DFT results

hybrid DFT (HSE06) gives Al on In's site with added F near the interface of amorphous HfO2 on amorphous In2O3 (3.0 Å into the amorphous In2O3 from interface 1) (remark: one site in one model; the glass itself may hold the carrier; includes a wider rearrangement of the stack; involves a charge at which the stack's own anions bond to each other; this method missed its lab check) an ε(+1/-1) − E_VBM, a-In2O3 of 1.34 eV.